DFT results

Q: What does LDA give for t-phase Hf$_{0.5}$Zr$_{0.5}$O$_{2}$ (space group P42/nmc) with 6.25 cation% Ce (in-plane cell vectors of the polar phase's (111) plane scaled by -2% biaxial strain, own orientation of lowest energy, one special quasi-random Hf$_{15}$Zr$_{15}$Ce$_{2}$O$_{64}$ cell) (remark: not checked against measurements; the tetragonal cell is distorted, and is tetragonal only on average)?
A: The smallest pseudocubic lattice constant is 5.078 Å, the pseudocubic lattice parameter b$_{pc}$, with a$_{pc}$ ≤ b$_{pc}$ ≤ c$_{pc}$ is 5.084 Å and the longest edge of the pseudocubic cell is 5.206 Å.

Task: estimate the LDA result for t-ZrO$_{2}$:Sc (P42/nmc) with 6.25% Sc on the cation sublattice and 1.56% charge-compensating V_O on the O sublattice (in-plane cell vectors of the polar phase's (001) plane scaled by +1% biaxial strain, own orientation of lowest energy, one special quasi-random Zr$_{30}$Sc$_{2}$O$_{63}$ cell) (remark: not checked against measurements).
Answer: smallest pseudocubic lattice constant 4.993 Å, pseudocubic lattice parameter b$_{pc}$, with a$_{pc}$ ≤ b$_{pc}$ ≤ c$_{pc}$ 5.065 Å and longest edge of the pseudocubic cell 5.253 Å

Q: What does r²SCAN give for monoclinic (P21/c) Hf0.5Zr0.5O2 (clamped to the polar phase's (101) plane at +2% biaxial strain, in its own lowest orientation, one quasi-random Hf16Zr16O64 cell) (remark: not checked against measurements)?
A: The smallest pseudocubic lattice constant is 5.020 Å, the pseudocubic lattice parameter b$_{pc}$, with a$_{pc}$ ≤ b$_{pc}$ ≤ c$_{pc}$ is 5.134 Å and the longest edge of the pseudocubic cell is 5.152 Å.

Task: estimate the r²SCAN+rVV10 result for (La, Mo) co-doped monoclinic HfO$_{2}$ (P21/c) with 6.25% La and 3.12% Mo on the cation sites (stress-free, Hf$_{29}$La$_{2}$MoO$_{64}$ SQS supercell, one configuration) (remark: not checked against measurements).
Answer: smallest pseudocubic lattice constant 5.127 Å, pseudocubic lattice parameter b$_{pc}$, with a$_{pc}$ ≤ b$_{pc}$ ≤ c$_{pc}$ 5.219 Å and longest edge of the pseudocubic cell 5.285 Å

Task: estimate the PBEsol result for monoclinic (P21/c) Hf0.5Zr0.5O2 with Ca on 3.12% of the cation sites and compensating vacancies on 1.56% of the O sites (stress-free, one quasi-random Zr16Hf15CaO63 cell) (remark: not checked against measurements).
Answer: smallest pseudocubic lattice constant 5.127 Å, pseudocubic lattice parameter b$_{pc}$, with a$_{pc}$ ≤ b$_{pc}$ ≤ c$_{pc}$ 5.194 Å and longest edge of the pseudocubic cell 5.299 Å

Q: What does r²SCAN give for monoclinic (P21/c) HfO2 with Al on 12.5% of the cation sites and Ta on 12.5% of the cation sites (stress-free, one quasi-random Hf24Al4Ta4O64 cell) (remark: not checked against measurements)?
A: The smallest pseudocubic lattice constant is 5.054 Å, the pseudocubic lattice parameter b$_{pc}$, with a$_{pc}$ ≤ b$_{pc}$ ≤ c$_{pc}$ is 5.070 Å and the longest edge of the pseudocubic cell is 5.292 Å.

Q: What does r²SCAN give for antipolar orthorhombic (Pbca) Hf0.5Zr0.5O2 with Gd on 3.12% of the cation sites and Ta on 3.12% of the cation sites (stress-free, one quasi-random Hf15Zr15GdTaO64 cell) (remark: not checked against measurements)?
A: The smallest pseudocubic lattice constant is 5.033 Å, the pseudocubic lattice parameter b$_{pc}$, with a$_{pc}$ ≤ b$_{pc}$ ≤ c$_{pc}$ is 5.088 Å and the longest edge of the pseudocubic cell is 5.254 Å.

Task: estimate the r²SCAN result for Si-doped polar orthorhombic HfO$_{2}$ (Pca2₁) with Si on 6.25% of cation sites (in-plane cell vectors of the polar phase's (111) plane scaled by -1% biaxial strain, own orientation of lowest energy, one special quasi-random Hf$_{30}$Si$_{2}$O$_{64}$ cell) (remark: not checked against measurements).
Answer: smallest pseudocubic lattice constant 4.983 Å, pseudocubic lattice parameter b$_{pc}$, with a$_{pc}$ ≤ b$_{pc}$ ≤ c$_{pc}$ 5.026 Å and longest edge of the pseudocubic cell 5.282 Å

Task: estimate the PBEsol result for P21/c ZrO$_{2}$ with 6.25% of the cations replaced by Gd, charge-balanced by O vacancies at 1.56% site concentration (in-plane cell vectors of the polar phase's (001) plane scaled by +2% biaxial strain, own orientation of lowest energy, one special quasi-random Zr$_{30}$Gd$_{2}$O$_{63}$ cell) (remark: not checked against measurements).
Answer: smallest pseudocubic lattice constant 5.178 Å, pseudocubic lattice parameter b$_{pc}$, with a$_{pc}$ ≤ b$_{pc}$ ≤ c$_{pc}$ 5.178 Å and longest edge of the pseudocubic cell 5.368 Å

Task: estimate the r²SCAN+rVV10 result for HfO$_{2}$ with the monoclinic P21/c structure and 50% cationic substitution by Zr (stress-free, Hf$_{16}$Zr$_{16}$O$_{64}$ SQS supercell, one configuration).
Answer: smallest pseudocubic lattice constant 5.109 Å, pseudocubic lattice parameter b$_{pc}$, with a$_{pc}$ ≤ b$_{pc}$ ≤ c$_{pc}$ 5.208 Å and longest edge of the pseudocubic cell 5.275 Å

Q: What does LDA give for t-HfO$_{2}$:Sc (P42/nmc) with 18.8% Sc on the cation sublattice and 4.69% charge-compensating V_O on the O sublattice (stress-free, Hf$_{26}$Sc$_{6}$O$_{61}$ SQS supercell, one configuration) (remark: not checked against measurements; the tetragonal cell is distorted, and is tetragonal only on average; nearer to cubic than to tetragonal)?
A: The smallest pseudocubic lattice constant is 5.011 Å, the pseudocubic lattice parameter b$_{pc}$, with a$_{pc}$ ≤ b$_{pc}$ ≤ c$_{pc}$ is 5.014 Å and the longest edge of the pseudocubic cell is 5.024 Å.

Q: What does LDA give for t-phase Hf$_{0.5}$Zr$_{0.5}$O$_{2}$ (space group P42/nmc) with 6.25 cation% Ti (in-plane cell vectors of the polar phase's (001) plane scaled by +1% biaxial strain, own orientation of lowest energy, one special quasi-random Hf$_{15}$Zr$_{15}$Ti$_{2}$O$_{64}$ cell) (remark: not checked against measurements; the tetragonal cell is distorted, and is tetragonal only on average)?
A: The smallest pseudocubic lattice constant is 5.000 Å, the pseudocubic lattice parameter b$_{pc}$, with a$_{pc}$ ≤ b$_{pc}$ ≤ c$_{pc}$ is 5.026 Å and the longest edge of the pseudocubic cell is 5.237 Å.

Task: estimate the r²SCAN result for HfO$_{2}$ + 3.12 at.% Sr (cation basis), orthorhombic Pbca, antipolar, with 1.56% of O sites empty to balance the dopant charge (in-plane cell vectors of the polar phase's (001) plane scaled by -2% biaxial strain, own orientation of lowest energy, one special quasi-random Hf$_{31}$SrO$_{63}$ cell) (remark: not checked against measurements).
Answer: smallest pseudocubic lattice constant 4.935 Å, pseudocubic lattice parameter b$_{pc}$, with a$_{pc}$ ≤ b$_{pc}$ ≤ c$_{pc}$ 5.154 Å and longest edge of the pseudocubic cell 5.259 Å

Task: estimate the PBEsol result for Al-doped tetragonal ZrO$_{2}$ (P42/nmc, 6.25% cation substitution, 1.56% of O sites vacant for charge compensation) with dopants sequentially filling adjacent cation planes perpendicular to the b axis of the polar phase (unstrained Zr$_{30}$Al$_{2}$O$_{63}$ supercell) (remark: not checked against measurements).
Answer: smallest pseudocubic lattice constant 5.062 Å, pseudocubic lattice parameter b$_{pc}$, with a$_{pc}$ ≤ b$_{pc}$ ≤ c$_{pc}$ 5.073 Å and longest edge of the pseudocubic cell 5.096 Å

Q: What does PBEsol give for non-polar orthorhombic (Pbcn) HfO2 with La on 6.25% of the cation sites and W on 3.12% of the cation sites (stress-free, one quasi-random Hf29La2WO64 cell) (remark: not checked against measurements)?
A: The smallest pseudocubic lattice constant is 4.976 Å, the pseudocubic lattice parameter b$_{pc}$, with a$_{pc}$ ≤ b$_{pc}$ ≤ c$_{pc}$ is 5.189 Å and the longest edge of the pseudocubic cell is 5.661 Å.

Q: What does r²SCAN give for P21/c Hf$_{0.5}$Zr$_{0.5}$O$_{2}$ with 3.12% of the cations replaced by Be, charge-balanced by O vacancies at 1.56% site concentration (in-plane cell vectors of the polar phase's (001) plane scaled by 0% biaxial strain, own orientation of lowest energy, one special quasi-random Zr$_{16}$Hf$_{15}$BeO$_{63}$ cell) (remark: not checked against measurements)?
A: The smallest pseudocubic lattice constant is 5.049 Å, the pseudocubic lattice parameter b$_{pc}$, with a$_{pc}$ ≤ b$_{pc}$ ≤ c$_{pc}$ is 5.261 Å and the longest edge of the pseudocubic cell is 5.295 Å.

Q: What does LDA give for antipolar orthorhombic ZrO$_{2}$ (Pbca) with 6.25 cat.% Y, 6.25 cat.% Ga and charge-compensating oxygen vacancies (3.12% of O sites) (stress-free, Zr$_{28}$Y$_{2}$Ga$_{2}$O$_{62}$ SQS supercell, one configuration) (remark: not checked against measurements)?
A: The smallest pseudocubic lattice constant is 5.019 Å, the pseudocubic lattice parameter b$_{pc}$, with a$_{pc}$ ≤ b$_{pc}$ ≤ c$_{pc}$ is 5.059 Å and the longest edge of the pseudocubic cell is 5.156 Å.

Q: What does LDA give for P21/c monoclinic Hf$_{0.5}$Zr$_{0.5}$O$_{2}$ with 3.12% La and 3.12% Gd cation-site substitution and 1.56% compensating O-site vacancies (stress-free, Hf$_{15}$Zr$_{15}$LaGdO$_{63}$ SQS supercell, one configuration) (remark: not checked against measurements)?
A: The smallest pseudocubic lattice constant is 5.089 Å, the pseudocubic lattice parameter b$_{pc}$, with a$_{pc}$ ≤ b$_{pc}$ ≤ c$_{pc}$ is 5.187 Å and the longest edge of the pseudocubic cell is 5.246 Å.

Task: estimate the PBEsol result for tetragonal (P42/nmc) Hf0.5Zr0.5O2 with Ta on 6.25% of the cation sites and N on 3.12% of the anion sites (stress-free, one quasi-random Hf15Zr15Ta2O62N2 cell) (remark: not checked against measurements).
Answer: smallest pseudocubic lattice constant 5.057 Å, pseudocubic lattice parameter b$_{pc}$, with a$_{pc}$ ≤ b$_{pc}$ ≤ c$_{pc}$ 5.061 Å and longest edge of the pseudocubic cell 5.189 Å

Task: estimate the PBEsol result for non-polar orthorhombic HfO$_{2}$ (space group Pbcn) doped with 6.25 cat.% Al and charge-balanced by oxygen vacancies on 1.56% of oxygen sites (in-plane cell vectors of the polar phase's (001) plane scaled by -3% biaxial strain, own orientation of lowest energy, one special quasi-random Hf$_{30}$Al$_{2}$O$_{63}$ cell) (remark: not checked against measurements).
Answer: smallest pseudocubic lattice constant 4.848 Å, pseudocubic lattice parameter b$_{pc}$, with a$_{pc}$ ≤ b$_{pc}$ ≤ c$_{pc}$ 5.062 Å and longest edge of the pseudocubic cell 5.742 Å

Q: What does r²SCAN+rVV10 give for monoclinic (P21/c) Hf0.5Zr0.5O2 with Ge on 6.25% of the cation sites and uncompensated vacancies on 3.12% of the O sites (stress-free, one quasi-random Hf15Zr15Ge2O62 cell) (remark: not checked against measurements)?
A: The smallest pseudocubic lattice constant is 5.116 Å, the pseudocubic lattice parameter b$_{pc}$, with a$_{pc}$ ≤ b$_{pc}$ ≤ c$_{pc}$ is 5.186 Å and the longest edge of the pseudocubic cell is 5.303 Å.

Q: What does LDA give for t-Hf$_{0.5}$Zr$_{0.5}$O$_{2}$:Ba (P42/nmc) with 3.12% Ba on the cation sublattice and 1.56% charge-compensating V_O on the O sublattice (in-plane cell vectors of the polar phase's (111) plane scaled by +3% biaxial strain, own orientation of lowest energy, one special quasi-random Zr$_{16}$Hf$_{15}$BaO$_{63}$ cell) (remark: not checked against measurements; the tetragonal cell is distorted, and is tetragonal only on average)?
A: The smallest pseudocubic lattice constant is 5.110 Å, the pseudocubic lattice parameter b$_{pc}$, with a$_{pc}$ ≤ b$_{pc}$ ≤ c$_{pc}$ is 5.121 Å and the longest edge of the pseudocubic cell is 5.144 Å.

Task: estimate the r²SCAN result for t-phase HfO$_{2}$ (space group P42/nmc) (pinned to the (011) surface mesh of the polar phase at -1% biaxial strain, own lowest-energy film orientation) (remark: not checked against measurements; the tetragonal cell is distorted, and is tetragonal only on average).
Answer: smallest pseudocubic lattice constant 5.104 Å, pseudocubic lattice parameter b$_{pc}$, with a$_{pc}$ ≤ b$_{pc}$ ≤ c$_{pc}$ 5.104 Å and longest edge of the pseudocubic cell 5.194 Å

Q: What does HSE06 give for Gd+Ta co-substituted HfO$_{2}$ with the tetragonal P42/nmc structure (cation-site fractions: 3.12% Gd, 3.12% Ta) (stress-free, Hf$_{30}$GdTaO$_{64}$ SQS supercell, one configuration) (remark: not checked against measurements; the tetragonal cell is distorted, and is tetragonal only on average)?
A: The smallest pseudocubic lattice constant is 5.080 Å, the pseudocubic lattice parameter b$_{pc}$, with a$_{pc}$ ≤ b$_{pc}$ ≤ c$_{pc}$ is 5.081 Å and the longest edge of the pseudocubic cell is 5.198 Å.

Task: estimate the r²SCAN+rVV10 result for HfO$_{2}$ + 3.12 at.% Mn (cation basis), orthorhombic Pbca, antipolar, with 1.56% of O sites empty to balance the dopant charge (stress-free, Hf$_{31}$MnO$_{63}$ SQS supercell, one configuration) (remark: not checked against measurements).
Answer: smallest pseudocubic lattice constant 4.989 Å, pseudocubic lattice parameter b$_{pc}$, with a$_{pc}$ ≤ b$_{pc}$ ≤ c$_{pc}$ 5.060 Å and longest edge of the pseudocubic cell 5.217 Å

Task: estimate the r²SCAN result for t-phase HfO$_{2}$ (space group P42/nmc) with 6.25 cation% Ti (in-plane cell vectors of the polar phase's (001) plane scaled by -2% biaxial strain, own orientation of lowest energy, one special quasi-random Hf$_{30}$Ti$_{2}$O$_{64}$ cell) (remark: not checked against measurements; the tetragonal cell is distorted, and is tetragonal only on average).
Answer: smallest pseudocubic lattice constant 4.911 Å, pseudocubic lattice parameter b$_{pc}$, with a$_{pc}$ ≤ b$_{pc}$ ≤ c$_{pc}$ 5.137 Å and longest edge of the pseudocubic cell 5.260 Å

Task: estimate the PBEsol result for tetragonal (P42/nmc) ZrO2 with Se on 1.56% of the anion sites (unstrained Zr$_{32}$O$_{63}$Se supercell) (remark: not checked against measurements; the tetragonal cell is distorted, and is tetragonal only on average).
Answer: smallest pseudocubic lattice constant 5.107 Å, pseudocubic lattice parameter b$_{pc}$, with a$_{pc}$ ≤ b$_{pc}$ ≤ c$_{pc}$ 5.107 Å and longest edge of the pseudocubic cell 5.242 Å

Q: What does r²SCAN+rVV10 give for In/Ta-codoped HfO$_{2}$ in the antipolar Pbca phase, 6.25 cation% In and 6.25 cation% Ta (stress-free, Hf$_{28}$In$_{2}$Ta$_{2}$O$_{64}$ SQS supercell, one configuration) (remark: not checked against measurements)?
A: The smallest pseudocubic lattice constant is 4.989 Å, the pseudocubic lattice parameter b$_{pc}$, with a$_{pc}$ ≤ b$_{pc}$ ≤ c$_{pc}$ is 5.048 Å and the longest edge of the pseudocubic cell is 5.216 Å.

Task: estimate the PBEsol result for tetragonal (P42/nmc) ZrO2 with Nd on 18.8% of the cation sites and compensating vacancies on 4.69% of the O sites (stress-free, one quasi-random Zr26Nd6O61 cell) (remark: not checked against measurements; the tetragonal cell is distorted, and is tetragonal only on average; nearer to cubic than to tetragonal).
Answer: smallest pseudocubic lattice constant 5.164 Å, pseudocubic lattice parameter b$_{pc}$, with a$_{pc}$ ≤ b$_{pc}$ ≤ c$_{pc}$ 5.172 Å and longest edge of the pseudocubic cell 5.180 Å

Task: estimate the r²SCAN result for monoclinic (P21/c) HfO2 with Gd on 6.25% of the cation sites and compensating vacancies on 1.56% of the O sites (clamped to the polar phase's (111) plane at +2% biaxial strain, in its own lowest orientation, one quasi-random Hf30Gd2O63 cell) (remark: not checked against measurements).
Answer: smallest pseudocubic lattice constant 4.986 Å, pseudocubic lattice parameter b$_{pc}$, with a$_{pc}$ ≤ b$_{pc}$ ≤ c$_{pc}$ 5.146 Å and longest edge of the pseudocubic cell 5.319 Å

Q: What does r²SCAN+rVV10 give for t-HfO$_{2}$:Fe (P42/nmc) with 6.25% Fe on the cation sublattice and 1.56% charge-compensating V_O on the O sublattice (stress-free, Hf$_{30}$Fe$_{2}$O$_{63}$ SQS supercell, one configuration) (remark: not checked against measurements; the tetragonal cell is distorted, and is tetragonal only on average)?
A: The smallest pseudocubic lattice constant is 5.055 Å, the pseudocubic lattice parameter b$_{pc}$, with a$_{pc}$ ≤ b$_{pc}$ ≤ c$_{pc}$ is 5.070 Å and the longest edge of the pseudocubic cell is 5.164 Å.

Q: What does r²SCAN give for antipolar orthorhombic (Pbca) HfO2 with La on 12.5% of the cation sites and W on 6.25% of the cation sites (stress-free, one quasi-random Hf26La4W2O64 cell) (remark: not checked against measurements)?
A: The smallest pseudocubic lattice constant is 5.096 Å, the pseudocubic lattice parameter b$_{pc}$, with a$_{pc}$ ≤ b$_{pc}$ ≤ c$_{pc}$ is 5.140 Å and the longest edge of the pseudocubic cell is 5.298 Å.